orthorhombic magnesium silicon nitride (space group Pna2_1, orthorhombic), ion: Mg, by: vacancy, directions: 1 by r2SCAN (on a learned potential's structures, which DFT didn't relax again where its forces were small, with any size correction from that potential's own relaxations) -> V_Mg hopping barrier E_mig for the easiest percolating pathway 0.62 eV